Computed values

Q: What does HSE06 hybrid DFT give for interstitial H near the interface of HfO2/SiO2 on Si(001) (0.2 Å into the amorphous SiO2 from interface 1, the upper (001) face of Si against SiO2, bonded to 2 Si at charge +1, bonded to 1 Si at charge -1) (remark: one site in one model; its depth differs with its charge; this method missed its lab check)?
A: The (+1/-1) charge transition level above the Si VBM is 0.73 eV, the E_C − E_t (+1/-1, Si) is 0.40 eV, the +1/-1 CTL referenced to the VBM of amorphous SiO2 is 4.67 eV, the thermodynamic transition level (+1/-1), energy below the conduction band minimum of amorphous SiO2 is 2.80 eV, the +1/-1 CTL referenced to the VBM of amorphous HfO2 is 3.92 eV and the thermodynamic transition level (+1/-1), energy below the conduction band minimum of amorphous HfO2 is 1.63 eV.

Task: estimate the r2SCAN on r2SCAN+rVV10 geometries result for an O atom (in ClMoO2; bonded to Mo, and to Al of the surface) of the adsorbed product of the step MoO2Cl2 → MoO2Cl* + Cl* on bare AlN(10-10) (coverage 1.08 per nm²) (remark: the product may have lower forms).
Answer: Bader atomic charge q(O) in the electronic ground state -1.23 e, O Bader charge (core-hole state, incl. hole charge) -0.77 e and ΔN_Bader of the adsorbate (core-hole state minus ground state, overestimates charge transfer) 0.30